DFT results

HSEsol predicts that MgAl2C2 [P4_2/nmc] has a theoretical energy band gap of 2.61 eV. G0W0 with spin-orbit coupling predicts that Ca3MgSnTe5 [R3m] has a theoretical energy band gap of 1.95 eV. r2SCAN+rVV10 gives Bi30MoSbSe40S8 [P1] a theoretical energy band gap of 0.00 eV. DFT (r2SCAN) predicts that Li5Ag15Po3 [P-3] has a theoretical energy band gap of 0.00 eV. DFT (r2SCAN) predicts that Ca4Lu2O7 [Cmcm] has a theoretical energy band gap of 3.96 eV. hybrid DFT (HSE06) gives Zn12Sn5Si7N24 [P1] a theoretical energy band gap of 3.16 eV. DFT (r2SCAN) predicts that CsTi2W8Si20N40 [Pm] has a theoretical energy band gap of 0.00 eV. G0W0 with spin-orbit coupling predicts that Ag2CdSiSe2S2 [C2] has a theoretical energy band gap of 1.83 eV. hybrid DFT (HSE06) gives Zn6GaZrTiO4N5 [Cc] a theoretical energy band gap of 3.08 eV. r2SCAN+rVV10 gives SrZrSb [P4/nmm] a theoretical energy band gap of 0.00 eV. hybrid DFT (HSE06) gives Al2F7 [R3m] a theoretical energy band gap of 6.93 eV. DFT (r2SCAN) predicts that La4AlBiTe2 [P4/mmm] has a theoretical energy band gap of 0.00 eV. GW (G0W0 from r2SCAN) predicts that Ca3MgTeSe3 [P4/mmm] (start: r²SCAN) has a theoretical energy band gap of 3.22 eV. DD-r2SCANH with spin-orbit coupling gives HfZrFe2Ru2Si2 [P-4m2] a theoretical energy band gap of 0.86 eV. hybrid DFT (HSE06) gives indium tungstate [Ia-3d] a theoretical energy band gap of 5.81 eV. DFT (r2SCAN) predicts that Mg2CdZn2S5 [P21] has a theoretical energy band gap of 3.00 eV.